Simulation summary

Mo(CO)₆(g) + 2 O₃(g) → Mo(s) + 6 CO₂(g) / RPBE//rev-vdW-DF2 (remark: this method missed its lab check, putting depositions too far uphill) / reaction energy (electronic): -16.78 eV / reaction free energy ΔG(T = 200 °C, p_i = 1 bar for each gas): -18.15 eV / reaction free energy ΔG(T = 300 °C, p_i = 1 bar for each gas): -18.47 eV / reaction free energy ΔG(T = 400 °C, p_i = 1 bar for each gas): -18.77 eV
CuAl2 (I4/mcm), off-center F on Cu's site / PBEsol + defect scattering theory (remark: not checked against measurements) / orientationally averaged specific residual resistivity (dilute limit): 7.31 μΩ cm per at.%
uncovered Cu(111) substrate, one impact of a neutral 25 eV Ar atom, incident along the normal, on a line that passes 1.39 Å from Cu at the top and 1.43 Å from Cu at the top, slab at 0 K, at the moment of the greatest force on the projectile / PBEsol on r²SCAN geometries (remark: not checked against measurements; one trajectory, not a mean) / system potential energy measured from that of the unperturbed target and the free projectile: 12.44 eV
the reaction COOH* → COH* + O* on Pt(111) / harmonic transition-state theory on r²SCAN+rVV10//rev-vdW-DF2 (remark: the same calculation in rev-vdW-DF2 missed its lab check on barriers) / log₁₀ of the forward rate constant k_f (s⁻¹) at 200 °C: -10.4 / log₁₀ of the forward rate constant k_f (s⁻¹) at 300 °C: -6.3 / log₁₀ of the forward rate constant k_f (s⁻¹) at 400 °C: -3.5 / log10 of the reverse rate constant in s⁻¹ at 300 °C, per site at unit coverages: -2.7
otherwise clean GaN(11-20), reaction NH3(g) + H* → NH2* + H2(g) (exchange with a surface group; the molecule's H atom bonds to the surface group's H atom, and the rest of the molecule stays on the surface) at a surface Ga atom, 1.14 nm² cell / r²SCAN+rVV10 (remark: not checked against measurements; a higher saddle may lie on the way; the barrier may be largely the molecule's release from another site; the saddle covers only a later part of the step) / surface reaction barrier from the adsorbed reactant, E_act: 1.72 eV / ΔE‡ measured from the infinitely separated reactants: -0.21 eV / E_a,rev (from adsorbed products): 0.04 eV / overall reaction barrier, maximum energy rise from any state to a subsequent state, including product desorption: 1.76 eV
amorphous InGaZnO4 (cooled at 3 K/ps), Zn atom (with a share of the trapped electrons; neighbours O at 1.95, 1.99 and 2.04 Å; nearest metal Zn at 2.47 Å; 1.82 Å from the defect) at an O vacancy (charge 0; the missing O was bonded to 1 Ga and 3 Zn; nearest metals Ga at 1.6 Å, Zn at 1.8 Å, Zn at 1.8 Å, Zn at 3.1 Å and Ga at 3.4 Å) / DFT-r2SCAN (remark: not checked against measurements; a learned potential made the glass; with the core hole its sign may differ) / initial-state Zn 1s core-level binding energy shift relative to the Zn average in the defect-free film: 0.85 eV / defect-induced initial-state shift in the Zn 1s binding energy of the same atom: 0.67 eV
amorphous oxide with a metal composition of In:Ga:Zn = 2:1:3, In atom (bonded to 6 O at 2.12 to 2.31 Å), defect-free, quenched sample 2 / r²SCAN with semicore states (remark: such values missed their lab check, which had only other elements; a learned potential made the glass; the sign means little, as η is near 1) / quadrupole coupling constant C_Q of ¹¹⁵In: -164 MHz
single C atom inserted into amorphous WSi₂, in one cell, at the most stable site, with nearby atoms Si 1.96, W 2.07, W 2.09, W 2.11, W 2.11 Å away / DFT-r2SCAN (remark: a learned potential made the glass) / wavenumber of the lowest of three localised carbon modes in a rigid host: 598 cm-1 / C vibrational frequency (host atoms fixed, middle of three modes): 650 cm-1 / ω_max of the three C vibrational modes in the frozen-host approximation: 730 cm-1
substitutional P on Al sites at the Σ3 (112)[11̄0] STGB in CsCl-structured RuAl, 1.15 solute atoms per nm² / PBEsol + Landauer transport (remark: the same calculation in r2SCAN missed its lab check on pure metals' clean boundaries; the solute hardly binds there; the solute's site lies off the boundary plane; may not be converged) / change in specific resistance relative to the clean grain boundary: 0.001 fΩ m² / ASR (area-specific resistance): 0.623 fΩ m² / mean reflection coefficient for electrons: 46.0 % / Landauer conductance per unit area: 0.7376 ×10¹⁵ S/m²
a free-standing (11-20) film of 10 cation layers cut from wurtzite (P63mc) ZnO, with 1 × (O replaced by NH) on each face per 29 Å² cell / r²SCAN+rVV10 (remark: not checked against measurements) / average M–NH bond length for surface NH coordinated to 3 cations: 1.93 Å / mean Bader charge q_B of surface NH species shared by 3 metal centres: -1.01 e / mean bond distance from surface O to its 3 nearest-neighbor cations: 1.90 Å / Bader partial charge averaged over surface oxygen atoms bridging 3 cations: -1.23 e
gas-phase electron-impact dissociative ionization Ag(NH₃) + e⁻ → NH₃⁺ + Ag + 2e⁻ / r²SCAN-D4//ωB97X-D3(BJ) (remark: not checked against measurements) / thermochemical onset at 0 K: 10.25 eV
cubic CoSi₂ (Fm3̄m), fluorite-type structure, under a constant hydrostatic pressure of 8 GPa, in tension along [100], other stresses relaxed, stress and strain counted from the hydrostatic state / DFT-r2SCAN (remark: run without spin, though a magnetic state lies lower at the highest stress; past the first instability in r2SCAN) / strain enthalpy at 15% tensile strain: 98.7 meV/atom / strain enthalpy at 17.5% tensile strain: 130.0 meV/atom / strain enthalpy at 20% tensile strain: 164.8 meV/atom / strain enthalpy at 22.5% tensile strain: 204.1 meV/atom / strain enthalpy at 25% tensile strain: 248.4 meV/atom / strain enthalpy at 27.5% tensile strain: 297.3 meV/atom